DFT results

HSE06 on r²SCAN geometries gives an O atom (bonded to 3 In; 2.73 Å from the defect) at interstitial H (charge -1; as H on metal; nearest metals Zn at 1.7 Å, In at 2.1 Å, Ga at 2.2 Å, In at 3.2 Å and In at 3.7 Å) in amorphous oxide with a metal composition of In:Ga:Zn = 4:1:1 (remark: such values missed their lab check; a learned potential made the glass; usually not the lowest form at this charge; includes a lasting rearrangement of the glass) a quadrupole coupling C_Q of ¹⁷O of 6.30 MHz.
DFT-r2SCAN predicts that an O atom (bonded to 1 Ga and 2 Zn; to 1 Ga and 3 Zn without the defect; 2.72 Å from the defect) at an O vacancy holding one H (charge -1; as H on metal; the missing O was bonded to 2 In and 1 Ga; nearest metals Zn at 1.5 Å, In at 1.9 Å, Zn at 2.1 Å, Zn at 2.6 Å and Ga at 3.0 Å) in InGaZnO4 (amorphous, quench rate = 270 K/ps) (remark: such values missed their lab check; a learned potential made the glass; metals trap two of the electrons, and in HSE06 such forms are almost never as stable as charge +1; includes a lasting rearrangement of the glass) has a quadrupole coupling C_Q of ¹⁷O of 5.36 MHz and a field-gradient asymmetry η of 0.72.